Calculated properties

Zr2AsP3S12 (Pm, #6) was studied in DFT-PBE, where its total (electronic + ionic) dielectric constant equals 10.2.
Within DFT-PBEsol, InAlO3 (R3c, #161) is found to have a total (electronic + ionic) dielectric constant of 13.4.
yttrium scandate (YScO3) (R-3, #148) was studied in DFT-PBEsol, where its total (electronic + ionic) dielectric constant equals 18.2. In the lab, YScO3 (amorphous) shows a static permittivity of 17 (film).
Within PBE+D3(BJ), ordered TaBr2.5Cl1.5 (Cm, #8) (remark: doubtful) is found to have a total (electronic + ionic) dielectric constant of 7.0.
Within r2SCAN+D4, MgCd2ZnS4 (Pm, #6) is found to have a total (electronic + ionic) dielectric constant of 8.0.
Within DFT-PBEsol, rock-salt NaCl (Fm-3m) is found to have a total (electronic + ionic) dielectric constant of 5.8. Measurements on NaCl (Fm-3m) find a static permittivity of 5.9 (rocksalt, at 1 kHz).
cadmium metastannate (CdSnO3) (C2/m, #12) was studied in DFT-PBE (remark: doubtful), where its total (electronic + ionic) dielectric constant equals 12.9.
Mg2Zn2SeTe3 (Pmm2) was studied in DFT-PBE (remark: doubtful), where its total (electronic + ionic) dielectric constant equals 9.9.
CeHf3O8 (Pm-3m, #221) was studied in DFT-PBEsol, where its total (electronic + ionic) dielectric constant equals 37.4.
Within DFT-PBE, ilmenite-type MgSnO3 (R-3) is found to have a total (electronic + ionic) dielectric constant of 11.0. Experimentally, MgSnO3 (phase not stated) has a static permittivity of 33 (ceramic, 293 K, at 1 MHz).
Within DFT-PBEsol, Na4SeSO8 (F222, #22) is found to have a total (electronic + ionic) dielectric constant of 6.4.
Within DFT-PBE, ZnAlGaSe4 (I-4, #82) is found to have a total (electronic + ionic) dielectric constant of 10.1.
SnGeCSiO8 (Imm2, #44) was studied in DFT-PBEsol, where its total (electronic + ionic) dielectric constant equals 9.5.
Within DFT-PBE, ordered In0.6Ga0.4P (I-4m2, #119) (remark: doubtful) is found to have a total (electronic + ionic) dielectric constant of 14.8.
Within DFT-PBE, YScInN3 (Imm2, #44) is found to have a total (electronic + ionic) dielectric constant of 62.3.
CuAg3Br4 (P-43m, #215) was studied in DFT-PBE (remark: doubtful), where its total (electronic + ionic) dielectric constant equals 9.3.
Within PBE+D3(BJ), SbAlSe3 (P3m1, #156) (remark: doubtful) is found to have a total (electronic + ionic) dielectric constant of 21.1.
Within DFT-r2SCAN, Na3SbS4 (I-43m) is found to have a total (electronic + ionic) dielectric constant of 14.6.
Zn2SnSiN4 (Pc, #7) was studied in DFT-PBEsol, where its total (electronic + ionic) dielectric constant equals 11.0.
Within DFT-PBEsol, MgZnF4 (I41md) is found to have a total (electronic + ionic) dielectric constant of 6.7.
Within DFT-PBEsol, ordered Sn0.5Ge2.5N4 (I-4, #82) is found to have a total (electronic + ionic) dielectric constant of 14.1.
RbKZn2F6 (Fm-3m, #225) was studied in DFT-PBE, where its total (electronic + ionic) dielectric constant equals 9.6.
Within DFT-PBEsol, high-temperature clinoenstatite (magnesium metasilicate) (C2/c, #15) is found to have a total (electronic + ionic) dielectric constant of 6.8. As measured, MgSiO3 (phase not stated) has a static permittivity of 6 (ceramic, at 1 MHz).
Within DFT-PBE, Ba4HfZrSn2O12 (I4/mmm) is found to have a total (electronic + ionic) dielectric constant of 30.9.